Simulation summary

amorphous In-Ga-Zn oxide (In:Ga:Zn = 2:1:3), O atom (of a hydroxyl; neighbours In at 2.20 Å (which has 5 O), Zn at 2.26 Å (5 O), In at 2.40 Å (6 O); H at 1.005 Å; 1.0 Å from the defect) at interstitial H (charge +1; as a hydroxyl; nearest metals In at 2.5 Å, In at 2.6 Å, Ga at 2.6 Å, Zn at 2.7 Å and In at 2.7 Å), 1 eV broadening, energy scale calibrated to ZnO's measured peak | r²SCAN with half a core hole (remark: such values missed their lab check; a learned potential made the glass) | O K-edge absorption onset at a cross section of 0.25 Mb: 532.76 eV | O K-edge absorption centroid position in the 528–548 eV window: 539.59 eV | O K-edge XAS peak position (1st of 2 peaks): 534.3 eV | O K-edge absorption peak energy (2nd of 2 peaks): 540.5 eV
non-crystalline In-Zn oxide of metal composition In:Zn = 1:1, Zn atom (bonded to 4 O; 3.87 Å from the defect) at an O vacancy holding two H (charge +2; as one H on metal and a hydroxyl; the missing O was bonded to 3 In; nearest metals In at 1.9 Å, In at 2.3 Å, In at 2.7 Å, Zn at 3.3 Å and Zn at 3.4 Å) | DFT-r2SCAN (remark: not checked against measurements; a learned potential made the glass; includes a lasting rearrangement of the glass; without the cell's charged background, about 0.2 eV higher per unit of positive charge; with the core hole its sign may differ) | initial-state Zn 1s core-level shift (CLS) from the mean Zn binding energy in the defect-free film: -0.47 eV | defect-induced initial-state shift in the Zn 1s binding energy of the same atom: -0.04 eV
rhombohedral LaAlO3, V_O–Si_Al, lowest formation energy configuration for each q | DFT-r2SCAN (remark: rough, as the host's stress is far from linear; the pair may not be bound; not checked against measurements) | relaxation volume at charge +3, Fermi level at the top of the valence band: -1.0 Å^3 | charge-state +3 relaxation volume, Fermi level pinned to the conduction band edge: -3.9 Å^3 | change in formation energy per unit tensile biaxial strain in the (001) plane for charge state +3 with the Fermi level at the valence band maximum: 49 meV/% | rate of change of the formation energy with uniaxial-stress tensile strain along [100], q = +3, Fermi energy at the valence band edge, lowest value over orientations: -6 meV/% | maximum strain derivative of the defect formation energy over orientations, uniaxial tension along [100], charge state +3, Fermi level at the VBM: 20 meV/%
shorted metal-ferroelectric-metal structure of Pca2_1 Hf0.5Zr0.5O2(001) with Ti-terminated TiB2(0001) as top and bottom electrodes, 8 cation planes thick, ordered alloy, AlB2-type TiB2 strained to fit the film, abrupt single-domain model, polarization counted from cubic fluorite, polarized from bottom to top, with one O moved from the film's outermost layer into the electrode at the top interface, one per 79 Å², neutral cell, planes counted from the interface that the polarization points away from | r²SCAN+rVV10 (remark: not checked against measurements) | local cation–anion polar displacement normal to the interface at cation plane 2: 0.25 Å | local cation–anion polar displacement normal to the interface at cation plane 3: 0.26 Å | local cation–anion polar displacement normal to the interface at cation plane 4: 0.27 Å | local cation–anion polar displacement normal to the interface at cation plane 5: 0.26 Å | local cation–anion polar displacement normal to the interface at cation plane 6: 0.26 Å | local cation–anion polar displacement normal to the interface at cation plane 7: 0.14 Å
diamond-cubic Ge (space group No. 227), C_Ge–Bi_Ge, lowest formation energy configuration for each q | DFT-HSE06 | minimum principal component of the elastic dipole tensor, charge state +1, Fermi level at the valence band maximum (positive for expansion): -5.2 eV | P_2 (principal elastic dipole components ordered P_1 ≤ P_2 ≤ P_3, positive = expansive), q = +1, E_F = E_VBM: -5.2 eV | maximum principal elastic dipole, charge +1, E_F − E_VBM = 0 (positive for expansion): -3.1 eV
hydroxylated (010) surface of β-Ga2O3 with terminal and bridging OH densities of 5.8 and 5.8 nm⁻², respectively, reaction O-H* + SnCl4 → O-SnCl3* + HCl (first ligand exchange), A = 1.37 nm² per surface cell | r²SCAN+rVV10 (remark: this method missed its lab check on barriers) | E_a (relative to the adsorbed state): 1.31 eV | transition state energy with respect to the isolated reactants: -0.59 eV | energy barrier of the reverse surface reaction, from adsorbed products: 0.09 eV
OH on Mo3Si(110) with Si termination and an O precoverage of 17.7 per nm², in-plane cell area 1.35 nm² | optB88-vdW//rev-vdW-DF2 (remark: the same calculation in rev-vdW-DF2 missed its lab check on clean surfaces; the surface itself rearranges; the layer rearranges into a lower form than its reference; the layer has a lower arrangement that the search missed; may include a further rebuilding of the surface) | formation energy w.r.t. H2O(g) + H2(g): -2.63 eV | change in adsorption energy relative to the clean surface (positive = weaker binding): -1.77 eV
β-Si3N4(0001) with 6.0 NH2 and 6.0 NH per nm², reaction N-SiH2Cl* + NH3 + NH3 → N-SiH2(NH2)* + NH3·HCl (co-reactant's ligand exchange; following N-H* + SiH2Cl2 → N-SiH2Cl* + HCl; the grafted Si is bonded to one NH of the surface), 1.50 nm² cell | ωB97M-V//r²SCAN+rVV10 with a CCSD(T) cluster correction (remark: not checked against measurements) | adsorption energy of both molecules together, before reaction, negative if bound: -0.61 eV | reaction energy excluding product desorption (separated reactants to adsorbed products): -0.41 eV
bare tetragonal W2N(001), of the β-Mo2N type, etch step HF(g) → F (on 1 W) + H (on 1 N) (HF splitting its H-F bond, starting over W and N), 1.46 nm² cell | RPBE//r²SCAN+rVV10 (remark: not checked against measurements; its electronic state is in doubt; the surface is metastable, as it has a lower form) | activation energy E_a, referenced to the adsorbed state: 0.23 eV | TS energy relative to separated reactants: 0.13 eV | E_a,rev: 1.42 eV
non-crystalline Ga-Zn oxide of metal composition Ga:Zn = 2:1, O atom (bonded to 3 Ga; 2.55 Å from the defect) at an O vacancy (charge 0; the missing O was bonded to 2 Ga and 1 Zn; nearest metals Ga at 1.6 Å, Zn at 1.8 Å, Ga at 2.3 Å, Ga at 2.5 Å and Zn at 3.4 Å) | HSE06 on r²SCAN geometries (remark: such values missed their lab check; a learned potential made the glass) | oxygen-17 quadrupolar coupling C_Q: 5.86 MHz
1T-HfS2 (space group P-3m1), interstitial Fe | r²SCAN+rVV10 with HSE06 band edges (remark: a lower state may be missing; a further charge may be stable; a charge may not be stable) | highest stable defect charge state: 3 e
otherwise clean GaAs(001)-c(4×4)α, reaction C(CH3)3* → H* + CH2C(CH3)2(g) (β-hydride elimination; the group's β H atom goes to a surface Ga atom that is two bonds from its site) at the two atoms of one dimer (Ga-C(CH3)3 and bare As), at the center dimer of a dimer block, 1.28 nm² supercell | rev-vdW-DF2//r²SCAN+rVV10 (remark: not checked against measurements) | reaction barrier: 1.72 eV | energy barrier of the reverse surface reaction, from adsorbed products: 0.98 eV
trigonal SnS2 (space group No. 164), 1T, (0001)[2-1-10] shear, other stresses relaxed | r²SCAN+rVV10 (remark: the indices depend on the axes' setting, which may be turned 180° about c from the usual one) | shortest Sn–S bond length at peak stress among bonds present in the unstrained crystal: 2.57 Å | maximum Sn–S bond length at peak stress (bonds as defined in the unstrained crystal): 2.58 Å
polar o-phase (Pca21) ZrO2 (010) film with 2 layers of metal ions and vacuum on both sides, polar along c, both faces bare | one-shot HSE06 on r²SCAN+rVV10 orbitals and geometries (remark: not checked against measurements; it may have no barrier to the lower form; only metastable; the k-mesh can miss a band edge) | electron affinity from the bulk CBM, averaged over both surfaces: 2.32 eV
B1 MgO, As_Mg, charge state q = 0, spin S = 1/2, defect density 1×10²⁰ cm⁻³, relaxation time approximation at 300 K | r²SCAN + T-matrix and Boltzmann transport (remark: this method missed its lab check; leaves out scattering by the defect's spin or reorientation) | phonon frequency f_50 at 50% of the accumulated κ_ph: 6.3 THz | phonon mean-free-path threshold below which 50% of heat conduction occurs: 19 nm
complexation reaction [WO4]²⁻ + C6H5NO2 = [WO3(C6H4NO2)(OH)]²⁻ in water, ligand, in any protonation state: picolinate | PBE0-D3(BJ)/SMD//B3LYP-D4 with no outer waters (remark: not checked against measurements, and ωB97M-V/SMD's mean absolute error on binding constants is 9.3 log units) | log K at 25 °C: -0.4